Computed values

Ge, indium diffusing interstitially, path: the lowest for long-range travel, charge +1
functional: GGA-PBEsol
remark: a rival form or path lies close; the same calculation in r2SCAN missed its lab check
ΔP_min, lowest principal value of the transition-state elastic dipole tensor less the orientational average of the ground-state one (P > 0 for expansion): -3.9 eV
second-largest eigenvalue of the migration dipole tensor P_sad − ⟨Pgs⟩, ground state averaged over its orientations, positive sign for dilation: 4.6 eV
maximum eigenvalue of the elastic dipole difference P_saddle − ⟨Pgs⟩, with ⟨ ⟩ the average over orientations (positive = expansive): 6.8 eV

bare Cu(111) surface, MoO2Cl2 adsorbed on a full inhibitor layer of butanethiol (bound by BuSH → C4H9S* + ½ H2; 6.1 per nm²), less one molecule per cell,, in-plane cell area 1.48 nm²
functional: transition-state theory on rev-vdW-DF2//r2SCAN+rVV10
remark: not checked against measurements; the inhibitors move aside, over an unknown barrier; with estimated vibrations
activation energy for molecular desorption from the Arrhenius equation at 400 °C: 0.66 eV
log10[k_des,mol (s⁻¹)] at 250 °C: 10.3
log10[k_des,mol (s⁻¹)] at 400 °C: 11.7
log10[k_des,mol (s⁻¹)] at 550 °C: 12.6

third transition state in the aqueous cleavage of the Si-Si bond of Si(OH)2F-SiH3 (a cluster model of silicon) by OH⁻, 3 further explicit waters, etchant at 1 mol/L, associative path; at this point: H transfer
functional: ωB97M-V/SMD//B3LYP-D4
central Si atomic charge (IAO): 1.96 e
partial charge on the leaving silicon from intrinsic atomic orbital analysis: -0.05 e

WHBr* → WBr* + H* on W(110)
functional: harmonic transition-state theory on RPBE//rev-vdW-DF2
log10 of the forward rate constant in s⁻¹ at 200 °C: 9.6
log10 of the forward rate constant in s⁻¹ at 300 °C: 10.2
log10 of the forward rate constant in s⁻¹ at 400 °C: 10.7
log10 of the reverse rate constant in s⁻¹ at 300 °C, per site at unit coverages: 9.5